Calculated properties

## pristine Mo(110), tricarbonyl(cycloheptatriene)molybdenum adsorbed on a full inhibitor layer of trimethoxy(propyl)silane (bound by Si(nPr)(OMe)3 → SiC5H13O2* + CH2O* + ½ H2; 2.0 per nm²), less one molecule per cell,, A = 1.54 nm² per cell
r2SCAN+rVV10 results
remark: a structure isn't fully relaxed
shortest distance from the molecule's C to the surface's Mo: 2.26 Å
height of the precursor's Mo above the undisturbed layer's top heavy atom: -1.1 Å
net Bader charge of the adsorbed molecule: -1.66 e